NbMo₃ (P4/mmm) was studied in vdW-DF2, where its density of states within about 0.2 eV of the Fermi level equals 0.589 states/eV per atom and its mean Fermi velocity equals 6.516 10⁵ m/s. Within LDA, HfAg2In (Fm-3m) is found to have a density of states within about 0.2 eV of the Fermi level of 0.341 states/eV per atom, a mean Fermi velocity of 7.167 10⁵ m/s, a shear modulus (Hill average) of 30.63 GPa, a Young's modulus (Hill average) of 85.56 GPa, an elastic constant C11 of 146.8 GPa and an elastic constant C12 of 133.5 GPa. Within GGA-PBEsol, beta-brass (CuZn) is found to have a density of states within about 0.2 eV of the Fermi level of 0.245 states/eV per atom, a mean Fermi velocity of 13.48 10⁵ m/s, a Drude plasma energy (mean over directions) of 9.748 eV and a resistivity times mean free path, ρλ (mean over directions) of 7.033 10⁻¹⁶ Ω m². ScS (Fm3̄m) (on the lattice of ScSe) was studied in GGA-PBEsol, where its density of states within about 0.2 eV of the Fermi level equals 0.630 states/eV per atom, its mean Fermi velocity equals 6.358 10⁵ m/s, its Drude plasma energy (mean over directions) equals 5.994 eV and its resistivity times mean free path, ρλ (mean over directions) equals 9.220 10⁻¹⁶ Ω m². Within GGA-PBEsol, TiMo₂ (I4/mmm) is found to have a density of states within about 0.2 eV of the Fermi level of 0.765 states/eV per atom, a mean Fermi velocity of 5.041 10⁵ m/s, a shear modulus (Hill average) of 94.61 GPa, a Young's modulus (Hill average) of 246.8 GPa, an elastic constant C11 of 412.9 GPa and an elastic constant C12 of 107.5 GPa. Within PBEsol+D3(BJ), CuZn2O3 (I4/mmm) (remark: doubtful) is found to have a density of states within about 0.2 eV of the Fermi level of 0.477 states/eV per atom. theta-TaN (P6̄m2) (+3% uniaxial strain along [0001]) was studied in GGA-PBE, where its density of states within about 0.2 eV of the Fermi level equals 0.034 states/eV per atom, its energy relative to the unstrained cell equals 21.79 meV/atom and its uniaxial stress, positive in tension equals 21.09 GPa. Within r²SCAN, Pt2Si (I4/mmm) (at 2.5 GPa) is found to have a density of states within about 0.2 eV of the Fermi level of 0.239 states/eV per atom and a mean Fermi velocity of 11.02 10⁵ m/s. Within GGA-PBEsol, breithauptite (NiSb) (P6₃/mmc) (at 10 GPa) is found to have a density of states within about 0.2 eV of the Fermi level of 0.442 states/eV per atom, a Drude plasma energy (mean over directions) of 6.640 eV, a Drude plasma energy (in the basal plane) of 6.847 eV, a Drude plasma energy (along c) of 6.204 eV, a resistivity times mean free path, ρλ (mean over directions) of 9.661 10⁻¹⁶ Ω m² and a resistivity times mean free path, ρλ (in the basal plane) of 9.356 10⁻¹⁶ Ω m². Within PW91, rock-salt ScAs (Fm-3m) (at 2 GPa) is found to have a density of states within about 0.2 eV of the Fermi level of 0.130 states/eV per atom. MoWC (Pmn2₁) was studied in revPBE, where its density of states within about 0.2 eV of the Fermi level equals 0.532 states/eV per atom. Within optB88-vdW, Ta (Im3̄m) is found to have a density of states within about 0.2 eV of the Fermi level of 1.361 states/eV per atom, a mean Fermi velocity of 5.972 10⁵ m/s, a Drude plasma energy (mean over directions) of 8.969 eV and a resistivity times mean free path, ρλ (mean over directions) of 4.171 10⁻¹⁶ Ω m². In the lab, it shows a plasma energy of 6.2 eV.